When the (001) Ni₃Sn₂Sb₂ surface in C2/m (5.1 Å film) is calculated with DFT (PBE), the average DOS within approximately ±0.2 eV of the Fermi level is 0.573 states/eV per atom.
We ran PET-OMat-S (machine-learned potential) on Mn₂Fe₂Co in C2/m and found that its bulk modulus B is 177 GPa.
We ran PBE+D3 on the (010) surface of K2CuAs in Cmcm (19.1 Å film) (remark: doubtful: it includes the strain energy of another functional's geometry) and found that its surface energy is 0.89 J m⁻².
When LaPd₅ in P6/mmm is calculated with DFT (PBE) (remark: doubtful: it includes the strain energy of another functional's geometry), the E_form is -0.55 eV/atom.
We ran DFT (PBEsol) on the (110) B2 MnV surface (10.1 Å film) (remark: doubtful) and found that its average DOS within approximately ±0.2 eV of the Fermi level is 0.883 states/eV per atom.
We ran PBE+D3(BJ) on NbW₃S₈ in Cm (remark: doubtful) and found that its average DOS within approximately ±0.4 eV of the Fermi level is 0.236 states/eV per atom.
We ran WC on a sheet of Sn4S5Se3 (remark: doubtful) and found that its CBM depth below vacuum is 5.23 eV.
When Cu₃NiAl₄ in Im3̄m is calculated with DFT (PBE), the crystal density is 5.723 g/cm³, the average nearest-neighbor distance ⟨d_NN⟩ is 2.563 angstrom, the a-axis lattice constant is 5.919 angstrom, the average distance from Ni to its 8 nearest neighbors is 2.563 angstrom and the average distance from Cu to its 8 nearest neighbors is 2.563 angstrom.